Computed values

compound, symmetry, functional, remark, transverse sound velocity vt of the polycrystalline aggregate [km/s], θD^el [K]
Al5P2As3, I-4m2, PBEsol, -, 3.617, 428.8
Pd4Sc3Li, Im-3m, PET-OMAD-S (machine-learned potential), -, 2.000, 264.0
Pd9FeHf2, P-3m1, MACE-MPA-0 (machine-learned potential), not the ground state, 2.629, 348.3
Ba8NiPt3, R-3m, PBEsol, -, 1.108, 106.0
NaAgTe, Cmme, r2SCAN, doubtful: it relaxed to a cell whose proportions differ from the given one's by over 8%, 1.003, 105.5
Fe4Cr, I4/mmm, PBEsol, -, 3.513, 526.1
Ga2Co2LaB, P4/mmm, PBEsol, -, 3.228, 435.5
PdAgTa, Ama2, HSE06, -, 1.746, 232.3
Li2InBiCl6, R-3, PBEsol, -, 1.587, 173.8
Ta2Nb4Mo3W3, I4/mmm, PET-OMAD-S (machine-learned potential), -, 2.101, 277.6
LuScHf2Ge8, Cm, SevenNet-0 (machine-learned potential), -, 1.878, 235.7
ZnMg3Si2S8, R-3m, PET-OMat-S (machine-learned potential), -, 3.815, 474.9